Computed values

formula  space group  method  volume-specific absorption cross-section σ_abs/V of a small sphere in H₂O (400–700 nm) [μm²/μm³]  volume-specific absorption cross-section σ_abs/V of a small sphere in H₂O (700–1350 nm) [μm²/μm³]
CuGeNbSi  P4/nmm, tetragonal  r²SCAN  8.6  2.6
Ga3MgSn  Pmmn, orthorhombic  r²SCAN  5.3  2.0
As4Ta5  I4/m, tetragonal  r²SCAN  14  5.0
Ag3Mg3Sc2  R3m, rhombohedral  r²SCAN  27  6.7
ordered Sr0.25Ca0.75Al2  R3m, rhombohedral  r²SCAN  18  5.3
Ag2Ca3  P4/mbm, tetragonal  r²SCAN  53  4.2
AlAu3Ba2Sn4  P-4m2, tetragonal  r²SCAN  15  7.3
CS3Sc8  R-3m, rhombohedral  r²SCAN  23  8.5
SnAsSe3  P63mc  r2SCAN+rVV10  8.9  2.4
MnSb2Sr  P4/nmm, tetragonal  r2SCAN+rVV10  17  9.4
BMnV  P-62m, hexagonal  r²SCAN  7.3  1.8
AuIn5  C2/m, monoclinic  r²SCAN  6.2  1.7
AgBaLa2  P4mm, tetragonal  r²SCAN  26  5.3
Zr6CuZn5  Immm  r²SCAN  13  4.9
CaGe2RhZn  I-4m2, tetragonal  r²SCAN  18  9.2
CoGaIrZn  F-43m, cubic  r²SCAN  20  4.3